YBiSn2O7 (#74)
functional: DD-RSH-CAM with spin-orbit coupling
calculated excess of the least direct gap over the band gap by DD-RSH-CAM: 0.00 eV

BaZnTe2O7 (Ama2)
functional: DD-RSH-CAM with spin-orbit coupling
calculated excess of the least direct gap over the band gap by DD-RSH-CAM: 0.02 eV